YZrIr2Al (space group I-4m2), -2.4% [001] uniaxial strain; PBEsol; cell volume per atom: 19.4 Å³/atom
CsRb2K2H5 (space group C2/m); r2SCAN; cell volume per atom: 26.3 Å³/atom
WS2O (space group P6/mmm); HSE12s+SOC; cell volume per atom: 22.2 Å³/atom
InSbSe2 (space group P4/mmm); MS-B86bl; cell volume per atom: 26.1 Å³/atom